Simulation summary

We ran r²SCAN+rVV10 on substrate-free 1L-GaSe with one adsorbed Al atom (remark: one charge is never the lowest in HSE06 (negative U); such values missed their lab check) and found that its charge-state transition level (+/0) referenced to the VBM is 1.88 eV, its charge-state transition level (+/0) under the CBM is 0.71 eV, its position of the +1/0 defect transition level relative to E$_{vac}$ is -4.20 eV, its charge-state transition level (0/−) referenced to the VBM is 1.98 eV, its charge-state transition level (0/−) under the CBM is 0.61 eV and its position of the 0/-1 defect transition level relative to E$_{vac}$ is -4.10 eV.
When Cl impurity in the Σ17 (410)/[001] symmetrical tilt grain boundary of fcc Cu (one solute per 0.79 nm² of boundary area) is calculated with r²SCAN (remark: not checked against measurements), the FS segregation energy with the solute staying at the site exposed by cleavage, substitutional site in bulk Cu as zero (negative = bound) is -4.13 eV.
When the aqueous cleavage of the Si-N bond of Si(NHSiH3)3-NH2 (a cluster model of silicon nitride) by OH⁻ with N(CH3)4⁺ (3 further explicit waters, etchant at 1 mol/L, its parts already together, associative path) is calculated with ωB97M-V/SMD//B3LYP-D4 (remark: this method missed its lab check), the electronic energy of the reactant complex relative to the isolated reactants is -44.6 kJ/mol, the relative electronic energy of TS1 (Si–O bond forming, separated reactants = 0) is -25.5 kJ/mol, the electronic energy change from the separated reactants to the first intermediate (adduct) is -64.1 kJ/mol, the electronic energy of the hydrogen-transfer transition state (TS2) referenced to the infinitely separated reactants is -35.9 kJ/mol, the E$_{el}$(INT2, adduct) − E$_{el}$(separated reactants) is -76.9 kJ/mol and the relative electronic energy of TS3 (Si-N scission, separated reactants set to zero) is -73.1 kJ/mol.
We ran ωB97M-V without VV10//ωB97X-D3(BJ) on gaseous Mg(thd) (name: (2,2,6,6-tetramethyl-3,5-heptanedionato)magnesium) (remark: not checked against measurements) and found that its mean static electronic polarisability is 29.3 Å3.
We ran HSE06 (partly with r²SCAN force constants) + T-matrix on interstitial O in zinc-blende BP (F-43m) (neutral) (remark: not checked against measurements; from a small supercell, whose images affect the defect strongly) and found that its ν$_{res}$ for phonon scattering is 3.8 THz.
When an In atom (bonded to 5 O at 2.06 to 2.26 Å) in amorphous InGaZnO_x (In/Ga/Zn molar ratio 4/2/3) (sample 3, generated by quenching, no defect introduced) is calculated with r²SCAN with semicore states (remark: such values missed their lab check, which had only other elements; a learned potential made the glass), the nuclear quadrupole interaction constant C_Q(¹¹⁵In) is -222 MHz.
When the reaction O-[C3H9Si]* + Ru(EtCp)2 → O-Ru(EtCp)* + [C3H9Si]EtCp (Ru(EtCp)2 = bis(ethylcyclopentadienyl)ruthenium) at a full inhibitor layer of (dimethylamino)trimethylsilane (bound by SiMe3(NMe2) + H* → SiC3H9* + C2H7N; 3.4 per nm²) on amorphous InGaZnO$_4$ surface bearing 6.9 OH groups per nm² (1.16 nm² periodic slab model) is calculated with r²SCAN+rVV10 (remark: not checked against measurements; from a constrained structure, not a true saddle; one patch of a glass that a learned potential made; the slab has a lower form), the apparent barrier (transition state vs. separated reactants) is 5.54 eV.
We ran ωB97M-V//ωB97X-D3(BJ) on the TaI⁻ + I dissociation channel of electron attachment to an isolated TaI$_2$ molecule (remark: not checked against measurements; includes a large, rough spin-orbit shift; a ground state's spin is unsure) and found that its thermodynamic threshold energy at 0 K is 1.92 eV.
We ran r²SCAN+rVV10 on one HF molecule on free-standing monolayer h-BN with a divacancy (at the equilibrium physisorption geometry) (remark: the molecule can also react with the sheet) and found that its d(COM–sheet mid-plane) is 2.59 Å, its in-plane separation between the molecular center of mass (COM) and the center of the defect is 0.71 Å, its angle between the line from the molecule's F to its H and the normal that points away from the sheet is 154 degrees, its Bader charge of the molecule is -0.06 e, its shortest H(molecule)–N(sheet) distance is 1.81 Å and its F-H bond length in the molecule is 0.952 Å.
When the reaction H2O(g) → O(surface) + H2(g) on RuAl(110) + 23.9 O/nm² (adsorbed on the bare surface) (in-plane supercell area: 1.00 nm2) is calculated with RPBE//r²SCAN+rVV10 (remark: r2SCAN+rVV10 missed its lab check; a rebuilt layer, which a real surface needn't reach; r2SCAN+rVV10's magnetism here may be an artefact), the mean energy change of the reaction on going from zero to this coverage is -0.80 eV.
We ran r²SCAN + transition-state theory with r²SCAN vibrations on AuAl (P21/m) (0.2 at.% excess Al, cell with β = 92°) (remark: this method missed its lab check on diffusion in compounds; a lower path may exist) and found that its Arrhenius activation energy at 300 °C of the net-transport (not tracer) diffusivity of Au (across (100)) is 1.63 eV, its log10 of the net-transport (not tracer) diffusivity of Au in cm²/s at 100 °C (across (100)) is -24.4, its log10 of the net-transport (not tracer) diffusivity of Au in cm²/s at 300 °C (across (100)) is -16.9, its log10 of the net-transport (not tracer) diffusivity of Au in cm²/s at 400 °C (across (100)) is -14.7, its frequency factor D$_0$ for net diffusive transport of gold along the normal to (100) (non-tracer) is 0.003 cm²/s and its activation volume of the net-transport (not tracer) diffusivity of Au (across (100)) is 0.84 atomic volumes.
We ran transition-state theory on r²SCAN+rVV10 on the reaction [C2H3O2]* + Hf(MeCp)2Me(OMe) → Me* + [C2H3O2]Hf(MeCp)2(OMe) (Hf(MeCp)2Me(OMe) = methoxo(methyl)bis(methylcyclopentadienyl)hafnium) at a full inhibitor layer of acetic acid (bound by AcOH + NH2* → C2H3O2* + NH3; 4.3 per nm²) on amorphous Si3N4 with 4.3 NH2 and 4.3 NH per nm² (1.16 nm² cell, gas at 10 Pa) (remark: not checked against measurements; an unconfirmed saddle; its edge-sharing tetrahedra may be unusually reactive; one patch of a glass that a learned potential made; the separated products may be too high; the slab has a lower form; with estimated vibrations) and found that its log10 of the net rate per site in s⁻¹ at 150 °C, for this reaction in the absence of competing ones is -29.8, its log10 of the net rate per site in s⁻¹ at 250 °C, for this reaction in the absence of competing ones is -25.1 and its log10 of the net rate per site in s⁻¹ at 350 °C, for this reaction in the absence of competing ones is -21.9.
When an N atom (bonded to H, C and Si; one of 2 alike) of gaseous bis(tert-butylamino)silane (SiH2(NHtBu)2) (isolated molecular species) is calculated with RPBE ΔSCF on r²SCAN+rVV10 geometries, the vacuum-referenced N 1s core-level binding energy calibrated against one experimental peak is 403.47 eV and the N 1s XPS peak shift in binding energy, referenced to N with 3 bonded H neighbours in NH$_3$ vapour is -2.05 eV.
We ran r²SCAN+rVV10 on one H2 molecule in GeS$_2$ (amorphous) (at rest in the lowest-energy site of one cell, centered 3.38 Å from the nearest atom of the pristine glass, shortest contact H–S 3.24 Å) (remark: a learned potential made the glass) and found that its highest harmonic frequency from the guest-only partial Hessian is 4350 1/cm and its 2nd highest harmonic normal-mode frequency of the gas species with the glass network fixed is 230 1/cm.
When Si$_3$Ge:B (P-4m2, [B] = 1.9×10²⁰ cm⁻³, 1.56% of Ge sites) (atomically ordered alloy, neutral dopants on a regular lattice, r2SCAN cell of the dopant-free crystal, SOC off) is calculated with LAK on r²SCAN geometries (remark: not checked against measurements), the hole–dopant scattering potential (rms matrix element × cell volume) for states 0.40 Å⁻¹ apart and 0.08 eV from the band edge is 68 eV Å³.
We ran RPBE ΔSCF on r²SCAN+rVV10 geometries on an O atom (in C5MoO5; bonded to C; one of 5 alike) of the adsorbed product of the step Mo(CO)6 → Mo(CO)5* + CO* on bare Al(111) (coverage 0.91 per nm²) (remark: its lab check passed, but had no case like this; the product may have lower forms) and found that its BE(O 1s) relative to the Fermi edge with single-line experimental calibration is 532.67 eV.